First-principles data

According to PBEsol+DMFT, trigonal Rh3P3I5Cl [P31m, no. 157] has a largest lasting moment of a d shell in the paramagnet of 0.000 μB and a largest instantaneous moment of a d shell of 1.159 μB.
At the PBEsol+DMFT level, Ti2MoZr6N3 [C2/m] shows a largest lasting moment of a d shell in the paramagnet of 0.220 μB, a largest instantaneous moment of a d shell of 1.796 μB and a mass enhancement of the quasiparticles of 1.083.
At the PBEsol+DMFT level, tetragonal VWCo2Sb2 [P-4m2, no. 115] shows a largest lasting moment of a d shell in the paramagnet of 2.607 μB and a largest instantaneous moment of a d shell of 2.981 μB.
According to PBEsol+DMFT, infinite-layer SrCuO2 [P4/mmm, no. 123] (strained +2.25% in shear between [110] and [001]) has a largest lasting moment of a d shell in the paramagnet of 0.168 μB, a largest instantaneous moment of a d shell of 0.750 μB and a mass enhancement of the quasiparticles of 1.604.